Computed values

crystal, space group, system, method, calculated largest energy gap near the Fermi level [eV], calculated gap between the highest occupied and lowest unoccupied levels [eV], M_tot per cell [Bohr magnetons], highest spin moment of any atom [Bohr magnetons]
cesium manganese iodide, "P6_3/mmc, no. 194", "point defect Sr_Cs, 1 in every 6 substituted", r2SCANh, 3.171, 0.421, 1, 4.550